{"compound": "monoclinic HfO2", "system": "W-Ca pair (W_Hf–Ca_Hf), charge -1, spin 1/2, about C1 symmetry, nucleus: W with 7 O at 1.90 to 2.22 Å, part of the defect and with the most spin", "method": "PBEsol on HSE06 geometries", "remark": "transition-metal guests' couplings missed their lab check; the orbital term is left out, and may be large; the isotropic part lacks core polarization", "axial part b of the tungsten-183 hyperfine interaction (A∥ = a_iso + 2b) [MHz]": 34.0}
{"compound": "HfZrO4", "space_group": "Pc", "system": "Al on Zr's site next to W on Hf's site, polar orthorhombic phase, Hf and Zr in alternate (001) planes, charge -3, spin 1, about C1 symmetry, nucleus: W with 6 O at 2.09 to 2.26 Å and 1 Zr at 2.77 Å, part of the defect and with the most spin", "method": "DD-PBE0 on HSE06 geometries", "remark": "transition-metal guests' couplings missed their lab check; the orbital term is left out, and may be large; the isotropic part lacks core polarization", "axial part b of the tungsten-183 hyperfine interaction (A∥ = a_iso + 2b) [MHz]": 6.53}